When a surface Ti atom (bonded to F and 4 O; 1.4 Å below the surface's top heavy atom; one of 6 alike) of fluorinated anatase TiO2(001), with 4.7 terminal F per nm² is calculated with r2SCAN+rVV10 (remark: the real surface's full reconstruction is left out), the r(Ti-F) is 1.74 Å, the distance from Ti to its nearest bonded O neighbour is 1.79 Å and the Ti-O bond length (max) is 2.02 Å.